{"compound": "(100)-oriented FeCuS₂ surface", "space_group": "I4̄2d", "method": "r2SCAN+rVV10", "work function [eV]": 6.03}
{"compound": "(100)-oriented NiSrC₂ surface", "space_group": "Amm2", "system": "spin-unpolarized", "method": "DFT (r2SCAN)", "work function [eV]": 2.16}
{"compound": "tetragonal YC2", "space_group": "I4/mmm", "system": "(110) surface", "method": "DFT-PBE", "work function [eV]": 2.58}
{"compound": "(101̄2)-oriented AuBaGe surface", "space_group": "P6₃/mmc", "method": "DFT-PBE", "work function [eV]": 3.30}
{"compound": "(111)-oriented CuReHf₂ surface", "space_group": "Fm3̄m", "method": "r2SCAN+rVV10", "work function [eV]": 3.69}
{"compound": "(110)-oriented B2 RuV surface", "method": "r2SCAN+rVV10", "work function [eV]": 4.91}
{"compound": "(110)-oriented Ag₂ScLa surface", "space_group": "Fm3̄m", "method": "DFT-PBE", "work function [eV]": 2.98}
{"compound": "(101̄2)-oriented ZnCaSi surface", "space_group": "P6₃/mmc", "method": "DFT (r2SCAN)", "work function [eV]": 3.80}